Within binary-encounter-Bethe (BEB) theory on G0W0 levels//ωB97X-D3(BJ), gaseous InH(OH2) (name: aquahydridoindium) (remark: not checked against measurements) is found to have an electron-impact TICS at 8 eV of 0.131 Å², an electron-impact TICS at 10 eV of 0.863 Å², an electron-impact TICS at 12 eV of 1.53 Å², an electron-impact TICS at 15 eV of 2.58 Å², an electron-impact TICS at 20 eV of 4.08 Å² and an electron-impact TICS at 30 eV of 6.07 Å².

An In atom (bonded to 5 O; 3.94 Å from the defect) at an O vacancy holding one H (charge +1; as H on metal; the missing O was bonded to 3 In and 1 Zn; nearest metals In at 2.2 Å, In at 2.3 Å, Zn at 2.7 Å, In at 2.7 Å and Zn at 3.6 Å) in amorphous mixed oxide of indium, gallium and zinc in the atomic proportions 10:1:1 was studied in r2SCAN (remark: such values missed their lab check, which had only other elements; a learned potential made the glass), where its indium-115 quadrupolar coupling C_Q equals 180 MHz and its EFG asymmetry parameter η equals 0.61.

Within binary-encounter-Bethe (BEB) theory on G0W0 levels//ωB97X-D3(BJ), gaseous PCl2(NEt2) (name: dichloro(diethylamino)phosphine) (remark: this method missed its lab check) is found to have a peak electron-impact total ionization cross section (TICS) of 24.2 Å².

CH<sub>3</sub>CH<sub>2</sub>O on Mo(110) with 4.5 preadsorbed N(CH<sub>3</sub>)<sub>2</sub> per nm² (surface cell area 1.12 nm²) was studied in RPBE//rev-vdW-DF2 (remark: the same calculation in rev-vdW-DF2 missed its lab check on clean surfaces; the layer rearranges into a higher form than its reference, and a lower one may exist), where its ΔE<sub>f</sub> (vs. CH<sub>4</sub>(g), H<sub>2</sub>O(g), H<sub>2</sub>(g)) equals 2.16 eV and its E<sub>ads</sub> − E<sub>ads</sub>(clean surface), positive if weaker equals 1.19 eV.

The band of the W-O stretch of O bonded to Hf and two W (one mode per cell) at the reacting site after the step HfCl4 → HfCl3* + Cl* on W(110), with half a layer of O in threefold hollows (2×1) (1.1 nm² cell) was studied in rev-vdW-DF2 (remark: such values missed their lab check in r2SCAN+rVV10; the product may have lower forms), where its ω<sub>harm</sub> equals 408 cm-1.

Within r2SCAN molecular dynamics, the recoil ejection of Cl from the surface of initially bare α-Al2O3(0001), then modified (added HCl: 0.7 per nm²) (outermost Cl coordinated to 1 Al of the surface, kicked straight out along the normal, lateral cell area 1.37 nm², 0 K) (remark: not checked against measurements; it probably comes clear as an ion, and the cost of making it neutral is counted) is found to have a recoil energy at the ejection threshold of 6.59 eV and a threshold recoil energy as a multiple of the removal energy without relaxation of 1.18.

Within r2SCAN+rVV10, CoCp(CO)2 adsorbed on fluorinated bixbyite Y2O3(111), with 3.1 bridging F per nm² (molecularly adsorbed at 0.52 per nm²) (remark: not checked against measurements) is found to have a binding energy to the surface (negative if bound) of -1.28 eV.

Within G0W0@ωB97X-D3(BJ)//ωB97X-D3(BJ), gaseous CF2BrI (name: bromodifluoroiodomethane) is found to have a binding energy of occupied level 1 counted down from the HOMO, degenerate levels counted once of 10.3 eV, a binding energy of occupied level 2 counted down from the HOMO, degenerate levels counted once of 10.6 eV, a binding energy of occupied level 3 counted down from the HOMO, degenerate levels counted once of 11.7 eV, a binding energy of occupied level 4 counted down from the HOMO, degenerate levels counted once of 12.6 eV, a binding energy of occupied level 5 counted down from the HOMO, degenerate levels counted once of 15.2 eV and a binding energy of occupied level 6 counted down from the HOMO, degenerate levels counted once of 15.9 eV.

Within r2SCAN, an O atom (neighbours Ga at 1.94 Å (which has 3 O), In at 2.05 Å (4 O), In at 2.30 Å (6 O), In at 2.33 Å (6 O); 3.17 Å from the defect) at an O vacancy holding one H (charge -1; as H on metal; the missing O was bonded to 2 In, 1 Ga and 1 Zn; nearest metals In at 1.7 Å, Ga at 1.8 Å, Zn at 2.3 Å, In at 2.5 Å and Zn at 3.8 Å) in amorphous mixed oxide of indium, gallium and zinc in the atomic proportions 4:1:1 (remark: such values missed their lab check; a learned potential made the glass; metals trap two of the electrons, and in HSE06 such forms are almost never as stable as charge +1) is found to have a nuclear quadrupole coupling constant C_Q of ¹⁷O of -4.98 MHz and an EFG asymmetry parameter η of 0.39.

Within r2SCAN+rVV10, a C atom (in a molecule with no bond to the surface; bonded to 3 H and C; one of 2 alike) of intact adsorbed acetone on (OH + H)/Si(100)-(2×1) (one pair per dimer, all OH on one side of the row) (adsorption density 0.85 nm⁻²) (remark: the surface is metastable, as it has a lower form; at best metastable, as a reacted form is lower) is found to have a C–H bond length of 1.09 Å, a bond distance R(C–C) of 1.49 Å and a z coordinate relative to the highest non-hydrogen atom of the slab without adsorbate of 2.4 Å.

The etch step COF2(g) → COF (on 1 As) + F (on 1 Ga) (COF2 breaking its C-F bond) on pristine GaAs(110) (1.35 nm² surface cell) was studied in r2SCAN+rVV10 (remark: the saddle covers only a later part of the step; charges from the smooth valence density), where its Bader charge on the reacting Ga in the TS equals 0.83 e, its Bader charge on the reacting As in the TS equals -0.32 e, its Bader charge on the reacting C in the TS equals 1.66 e and its Bader charge on the reacting F in the TS equals -0.65 e.

Within r2SCAN ΔSCF on r2SCAN+rVV10 geometries, a C atom (in C2H6N; bonded to 3 H and N; one of 2 alike) of the adsorbed product of the step Hf(NMe2)4 → Hf(NMe2)3* + NMe2* on clean InP(110) surface (adsorption density 0.68 nm⁻²) (remark: not checked against measurements; the product may have lower forms) is found to have a core-level C 1s binding-energy shift relative to C bonded to 3 H and N in gaseous Hf(NMe2)4, a mean over 8 such atoms of -1.32 eV, an initial-state term of the C 1s BE shift, ref. C bonded to 3 H and N in gaseous Hf(NMe2)4 (average of 8 such atoms) of 0.22 eV and a relaxation part of the C 1s core-level binding-energy shift relative to C with 3 H and N neighbors in isolated gas-phase tetrakis(dimethylamino)hafnium, averaged over 8 such atoms of -1.54 eV.

Within r2SCAN, antipolar orthorhombic (Pbca) Hf0.5Zr0.5O2 with Sr on 3.12% of the cation sites and W on 3.12% of the cation sites (stress-free, one quasi-random Hf15Zr15SrWO64 cell) (remark: not checked against measurements) is found to have a pseudocubic lattice parameter, shortest axis of 5.039 Å, a length of the middle pseudocubic axis of 5.095 Å and a long-axis lattice parameter of the pseudocubic cell of 5.255 Å.

Within r2SCAN on PBEsol geometries, randomly placed Cl atoms on N sites in TaN in Fm-3m (12.0 per 100 lattice sites, or 24% of the N sites) (remark: the perfect host distorts too; the lattice partly rebuilt itself on relaxing; a cell changed shape, which a film might not allow; not fully relaxed) is found to have an electronic density of states at the Fermi energy, N(E<sub>F</sub>) of 0.32 states/(eV atom).

a perovskite (SrHfO<sub>3</sub>)_8 cell with In occupying 1 and Ta occupying 1 of the Hf positions (lowest-energy config. found, stress = 0, SG P-1, pseudocubic a ≤ b ≤ c) was studied in PBEsol on r2SCAN+rVV10 geometries (remark: not checked against measurements), where its ⟨Z*<sub>aa</sub>⟩ of Ta equals 7.01 e, its ⟨Z*<sub>bb</sub>⟩ of Ta equals 7.04 e, its Born effective charge along c averaged over all Ta ions equals 6.43 e, its ⟨Z*<sub>aa</sub>⟩ of In equals 3.65 e, its ⟨Z*<sub>bb</sub>⟩ of In equals 3.62 e and its Born effective charge along c averaged over all In ions equals 3.97 e.

A boron interstitial defect in diamond (carbon) (net magnetization 0 μB (q = +1), 1 μB (q = 0), metastable geometry for q = +1) was studied in HSE06 (remark: such values missed their lab check), where its photoluminescence linewidth at 0 K for recombination of a conduction-band electron with the defect in charge state +1 equals 0.20 eV and its PL FWHM (0 K, hole capture, initial charge 0) equals 0.30 eV.